DFT results

missing oxygen atom in an amorphous InGaZnO4 network quenched at 270 K/ps, 24 electron-trapping sites sampled, Fermi level at the CBM / HSE06 (relaxed in HSE06) (remark: a learned potential made the glass; not checked against measurements) / percentage of sites favoring the +2 charge state energetically 50 % / percentage of sites favoring the 0 charge state energetically 50 %
gas-phase dissociative ionization e⁻ + Ru(chd)(CO)3 → Ru(CO)3⁺ + chd + 2 e⁻, chd: 1,3-cyclohexadiene / r2SCAN-D4//ωB97X-D3(BJ) (remark: not checked against measurements) / thermochemical threshold at 0 K 10.47 eV
Hf0.5Zr0.5O2:(Nb,N) in the polar Pca2₁ phase, 6.25% cation-site Nb and 3.12% anion-site N, cell and ions relaxed to zero stress, single Hf15Zr15Nb2O62N2 SQS cell, single-domain state, 1 along the long axis, 3 along P measured from the fluorite phase / r2SCAN+rVV10 (remark: not checked against measurements) / elastic stiffness C44 92 GPa / elastic stiffness C55 92 GPa / elastic stiffness C66 130 GPa
clean α-Al2O3(0001) slab, C atom (bonded to O and 2 C, and to O of the surface) of intact adsorbed hexafluoroacetylacetone (enol), coverage = 0.73/nm2 / r2SCAN+rVV10 (remark: at best metastable, as a reacted form is lower; a bond of the surface opens) / bond distance R(C–O) 1.39 Å / shortest C–C bond 1.50 Å / largest bond length d(C–C) 1.56 Å / d(C–O_surf) 1.46 Å / height above the topmost non-hydrogen atom of the adsorbate-free surface 1.8 Å